Crystal	Theory	Remark	Result
glassy SiN$_{0.299}$ (2.579 g/cc)	r²SCAN+rVV10	a learned potential made the glass	Young's modulus of elasticity 146 GPa; average coordination number 3.78; average bond length 2.135 angstrom; per-atom formation energy -0.203 eV atom⁻¹; hydrostatic pressure 0.62 GPa
glassy Sn$_{18.5}$Ga$_{17.8}$O$_{63.7}$	r²SCAN with HSE06's shift	a learned potential made the glass	computed optical band gap E$_{g}$ from the Tauc plot 2.44 eV; index of refraction (n) for 633 nm light 2.013
glassy Si$_{3}$As$_{3}$Se$_{4}$	r²SCAN+rVV10	a learned potential made the glass	density (d) 3.603 g/cm³; Young's modulus of elasticity 21.2 GPa; average coordination number 2.90; average bond length 2.361 angstrom; per-atom formation energy -0.188 eV atom⁻¹
glassy SnGeTe (atomic ratio Sn:Ge:Te = 12:25:63)	r²SCAN with HSE06's shift	a learned potential made the glass	index of refraction (n) for 1550 nm light 4.702
glassy AsSbPS (atomic ratio As:Sb:P:S = 50:9:9:32)	r²SCAN+rVV10	a learned potential made the glass	density (d) 3.935 g/cm³; Young's modulus of elasticity 22.1 GPa; average coordination number 2.73; average bond length 2.415 angstrom; per-atom formation energy 0.0133 eV atom⁻¹
glassy Al$_{34.8}$Li$_{8.7}$O$_{56.5}$	r²SCAN+rVV10	a learned potential made the glass	density (d) 2.904 g/cm³; Young's modulus of elasticity 142 GPa; average cation coordination number 4.35; average bond length 1.834 angstrom; per-atom formation energy -3.10 eV atom⁻¹
glassy Zn$_{21}$Sn$_{19.4}$O$_{59.7}$	r²SCAN+rVV10	a learned potential made the glass	density (d) 6.224 g/cm³; Young's modulus of elasticity 119 GPa; average cation coordination number 5.12; average bond length 2.038 angstrom; per-atom formation energy -1.69 eV atom⁻¹
glassy Hf$_{28.1}$Nb$_{3.3}$Al$_{1.7}$O$_{66.9}$	r²SCAN with HSE06's shift	a learned potential made the glass	computed optical band gap E$_{g}$ from the Tauc plot 4.47 eV; index of refraction (n) for 633 nm light 2.081
glassy GeSeS (atomic ratio Ge:Se:S = 48:32:20)	r²SCAN with HSE06's shift	a learned potential made the glass	index of refraction (n) for 1550 nm light 3.312
glassy Al$_{23.1}$Nb$_{6.8}$Ti$_{6.1}$O$_{64}$	r²SCAN with HSE06's shift	a learned potential made the glass	computed optical band gap E$_{g}$ from the Tauc plot 4.23 eV; index of refraction (n) for 633 nm light 1.974
glassy Zr$_{12.7}$Hf$_{11.7}$Ti$_{9}$O$_{66.7}$	r2SCAN	a learned potential made the glass	static dielectric constant 24.8
amorphous Al49Si33Ta18 oxide	r2SCAN	a learned potential made the glass	ΔE$_{form}$ -2.981 eV atom⁻¹
glassy Al–Mg–O–N (24 at.% Al, 21.3 at.% Mg, 49.8 at.% O and 4.9 at.% N)	r²SCAN with HSE06's shift	a learned potential made the glass	computed optical band gap E$_{g}$ from the Tauc plot 4.35 eV; index of refraction (n) for 633 nm light 1.709
glassy Zn$_{24.1}$In$_{9.9}$Sn$_{9}$O$_{57}$	r²SCAN with HSE06's shift	a learned potential made the glass	index of refraction (n) for 633 nm light 2.111
glassy Y$_{22.8}$Sc$_{17.2}$O$_{60}$	r2SCAN	a learned potential made the glass	static dielectric constant 19.2
glassy SiTe (atomic ratio Si:Te = 37:63)	r2SCAN	a learned potential made the glass	static dielectric constant 11.7